{"compound": "ordered Hf1.5Zr1.5Mo2N3S4Br3", "space_group": "P3", "method": "HSE06 hybrid DFT", "calculated band gap [eV]": 2.0}
{"compound": "α-CuInSe2", "method": "HSE06 hybrid DFT", "calculated band gap [eV]": 0.8, "expt.": "band gap = 1.01 eV (tetragonal, direct)"}
{"compound": "Cu2GaBTe4", "space_group": "I-4", "method": "HSE06 hybrid DFT", "calculated band gap [eV]": 1.6}
{"compound": "Ag2CuAsS4", "space_group": "I-4", "method": "r2SCAN meta-GGA", "calculated band gap [eV]": 0.6}
{"compound": "AgBiO3", "space_group": "Pn-3", "method": "r2SCAN meta-GGA", "calculated band gap [eV]": 0.0, "expt.": "AgBiO3 (R-3): optical gap = 0.8 eV (diffuse reflectance)"}
{"compound": "ramsdellite TiO2", "space_group": "Pnma", "method": "HSE06 hybrid DFT", "calculated band gap [eV]": 4.1, "expt.": "TiO2 (phase not stated): band gap = 3.2 eV (bulk)"}
{"compound": "Pb4Al2O7", "space_group": "P-3", "method": "vdW-DF-cx", "calculated band gap [eV]": 1.7}
{"compound": "ScInTeO6", "space_group": "P321", "method": "HSE06 hybrid DFT", "calculated band gap [eV]": 4.2}
{"compound": "ordered Sr0.25Ca0.75Se", "space_group": "Pm-3m", "method": "an optimally tuned hybrid with spin-orbit coupling", "calculated band gap [eV]": 3.7}
{"compound": "SrPdTe", "space_group": "P213", "method": "HSE06 hybrid DFT", "calculated band gap [eV]": 1.0}
{"compound": "B1 YN", "method": "r2SCAN meta-GGA", "calculated band gap [eV]": 0.6, "expt.": "band gap = 1.5 eV"}
{"compound": "LuAG (Lu3Al5O12)", "method": "HSE06 hybrid DFT", "calculated band gap [eV]": 6.6, "expt.": "band gap = 7.0 eV (garnet)"}
{"compound": "CsK5Mg6F18", "space_group": "C2/m", "method": "HSE06 hybrid DFT", "calculated band gap [eV]": 9.6}
{"compound": "Ca3HgZn2Al10Te20", "space_group": "P1", "method": "r2SCAN meta-GGA", "calculated band gap [eV]": 1.9}
{"compound": "Bi2Cd3OF10", "space_group": "C2", "method": "HSE06 hybrid DFT", "calculated band gap [eV]": 4.1}
{"compound": "Hf4Zr2Sn3N4", "space_group": "P-6m2", "method": "r2SCAN meta-GGA", "calculated band gap [eV]": 0.0}